DFT results

At the DFT-PBEsol level, a C-on-N substitution (C_N) (next to 6 Nb) in monoclinic Nb3TaN4 (No. 8) (sublattice concentration 1/12) shows a ΔE_sub of 1.98 eV.

According to DFT-r2SCAN, B substituting for Be in alpha-quartz BeF2 (P3121) (1 in 9) has a ΔE_sub of 7.53 eV.

At the PBE+D3(BJ) level, a Sb-on-Mo substitution (Sb_Mo) in hexagonal MoTaS2Se2 (No. 187) (-3% biaxial strain in the (0001) plane (indexed on the ordered cell), 1 in 4) shows a ΔE_sub of 5.31 eV.

At the DFT-PBEsol level, a Sc-on-La substitution (Sc_La) in orthorhombic Al2YLaO6 (No. 44) (sublattice concentration 1/4) shows a ΔE_sub of 1.12 eV.

At the PBE+D3(BJ) level, a Ga-on-Sn substitution (Ga_Sn) in monoclinic SnTiSe4 (No. 10) (sublattice concentration 1/4) shows a ΔE_sub of 0.20 eV.

According to revPBE, an In-on-Si substitution (In_Si) in cubic NiCo3Si8 (No. 221) (sublattice concentration 1/16) (remark: doubtful: it includes the strain energy of another functional's geometry) has a ΔE_sub of 2.03 eV.

At the DFT-PBE level, a Sb-on-Sn substitution (Sb_Sn) (site 1 of 2) in epsilon-Sn2Au (sublattice concentration 1/16) (remark: doubtful: it includes the strain energy of another functional's geometry) shows a ΔE_sub of 0.11 eV.

At the r2SCAN+D4 level, a Hg-on-Al substitution (Hg_Al) (6-fold site) in monoclinic Al2GaInO6 (No. 8) (sublattice concentration 1/6) (remark: doubtful: it includes the strain energy of another functional's geometry) shows a ΔE_sub of 8.58 eV.

At the DFT-PBEsol level, a Se-on-As substitution (Se_As) (site 1 of 2) in monoclinic Ga5PAs4 (No. 8) (sublattice concentration 1/12) (remark: doubtful) shows a ΔE_sub of 0.41 eV.

According to DFT-PBE, an In-on-Si substitution (In_Si) in hexagonal MoSi2 (sublattice concentration 1/18) (remark: doubtful: it includes the strain energy of another functional's geometry) has a ΔE_sub of 2.05 eV.

At the TPSS level, a Ni-on-Co substitution (Ni_Co) in cubic CoFe7 (No. 229) (sublattice concentration 1/4) (remark: doubtful: it includes the strain energy of another functional's geometry) shows a ΔE_sub of 0.30 eV.

According to DFT-r2SCAN, an Ag-on-Cu substitution (Ag_Cu) in cubic Cu2Mg (No. 227) (sublattice concentration 1/16) (remark: doubtful: it includes the strain energy of another functional's geometry) has a ΔE_sub of 0.31 eV.

According to MACE-MPA-0 (machine-learned potential), Pb substituting for Zr in ZrSe (P63/mmc) (1 in 18) has a ΔE_sub of 3.09 eV.

At the DFT-r2SCAN level, a Si-on-Al substitution (Si_Al) (next to 1 Bi and 3 Sb) in orthorhombic Al3GaSb3Bi (No. 25) (sublattice concentration 1/12) (remark: doubtful) shows a ΔE_sub of 1.51 eV.

At the DFT-PBEsol level, In substituting for Si (site 3 of 3) in HfSiC2 (P3m1) (1 in 9) shows a ΔE_sub of 2.55 eV.

At the DFT (LDA) level, a Cl-on-O substitution (Cl_O) (next to 2 Cd and 4 Mg) in tetragonal ZnCdMg2O4 (No. 123) (sublattice concentration 1/16) (remark: doubtful: it includes the strain energy of another functional's geometry) shows a ΔE_sub of 4.42 eV.

According to DFT-PBEsol, a C-on-Ge substitution (C_Ge) (site 3 of 3) in rhombohedral SnSi6Ge7 (No. 146) (sublattice concentration 1/21) has a ΔE_sub of 1.19 eV.

According to WC, an Y-on-Mg substitution (Y_Mg) (site 1 of 2) in trigonal Zn2MgO3 (No. 156) (sublattice concentration 1/6) (remark: doubtful: it includes the strain energy of another functional's geometry) has a ΔE_sub of -0.55 eV.

At the r2SCAN+SOC level, a Sn-on-Cd substitution (Sn_Cd) (site 2 of 2) in monoclinic Zn3Cd2MgO6 (No. 8) (sublattice concentration 1/6) (remark: doubtful: it includes the strain energy of another functional's geometry) shows a ΔE_sub of 0.18 eV.

According to DFT-PBE, a Se-on-S substitution (Se_S) (site 2 of 4) in 8H-ZnS (No. 186) (sublattice concentration 1/24) has a ΔE_sub of 0.29 eV.

At the PET-OMat-S (machine-learned potential) level, a N-on-S substitution (N_S) (site 4 of 4) in rhombohedral Zn2CdS3 (No. 146) (sublattice concentration 1/12) shows a ΔE_sub of 3.01 eV.

According to DFT-PBEsol, a Cu-on-Cr substitution (Cu_Cr) in hexagonal CrTiP (No. 189) (sublattice concentration 1/9) has a ΔE_sub of 0.90 eV.

At the DFT-PBEsol level, a Sb-on-Te substitution (Sb_Te) (site 1 of 3) in monoclinic Sn4Ge2Se3Te3 (No. 6) (sublattice concentration 1/6) shows a ΔE_sub of 0.56 eV.

At the DFT-PBE level, a Sn-on-Al substitution (Sn_Al) (next to 9 Al and 3 Cu) in monoclinic Al3Cu (No. 12) (sublattice concentration 1/27) (remark: doubtful: it includes the strain energy of another functional's geometry) shows a ΔE_sub of 1.14 eV.